Simulation summary

formula; symmetry; method; r²SCAN adhesion energy per unit area on ruthenium (0001) [J/m^2]
Zr₂Zn₂Al; Cmmm; r²SCAN; 3.83
Zr₃Zn₃N; Fd3̄m; r²SCAN; 3.98